DFT results

Task: estimate the DFT-LDA result for orthorhombic Cs2Pt3S2Se2 in No. 42 (uniaxial strain ∥ [100]: +3%) (remark: doubtful).
Answer: electron band mass 0.80 mₑ

In experiments on unstrained BaTiO3 (phase not stated), the electron mass is 10 m_e (smallest effective mass, slightly oxygen-deficient).
Q: What does PBEsol+U give for cubic barium titanate in No. 221 (uniaxial strain ∥ [001]: +1%)?
A: The electron band mass is 0.62 mₑ.

Task: estimate the PBE+D3(BJ) result for trigonal SnPtS4 in No. 164.
Answer: electron band mass 0.41 mₑ

Task: estimate the rev-vdW-DF2 result for HgSWO6 in P-421m (remark: doubtful).
Answer: electron band mass 1.86 mₑ

Q: What does DFT (PBEsol) give for pyrargyrite (silver thioantimonite)?
A: The electron band mass is 0.41 mₑ.

Task: estimate the PW91 result for cubic Pb2AlTaO6 in No. 225.
Answer: electron band mass 0.27 mₑ

Q: What does DFT (PBE) give for tetragonal BaSrHfTiO6 in No. 129 (-2.25% (001) biaxial strain)?
A: The electron band mass is 0.66 mₑ.

As measured, Si3N4 (amorphous) has an electron mass of 0.5 m_e (film, approximate value).
Task: estimate the GFN1-xTB (tight binding) result for alpha-silicon nitride (uniaxially strained by +1.6% along [0001], zero transverse strain).
Answer: electron band mass 0.94 mₑ

Q: What does PBE+D4 give for monoclinic Ga4Al4As7Sb in No. 6 (uniaxial strain ∥ [001]: -2%)?
A: The electron band mass is 0.07 mₑ.

Q: What does DFT-LDA give for In2Ge2O7 in Fd-3m?
A: The electron band mass is 0.21 mₑ.

Task: estimate the DFT (r2SCAN) result for 1:2 ordered perovskite barium magnesium niobate (uniaxial strain ∥ [0001]: -1.2%).
Answer: electron band mass 0.79 mₑ

Q: What does DFT (PBE) give for cubic Ba2TiPbO6 in No. 225?
A: The electron band mass is 0.37 mₑ.